initially bare amorphous InGaZnO4, after adsorbing 0.9 HBr per nm², 1.16 nm² cell
functional: r2SCAN+rVV10
remark: from a provisional projection; one patch of a glass that a learned potential made
mean ICOHP of the intact back bonds to Ga, In before the modification (surface O bonded to 1 H of the added atoms): -6.38 eV
mean ICOHP of the intact back bonds to Ga, In after the modification (surface O bonded to 1 H of the added atoms): -4.46 eV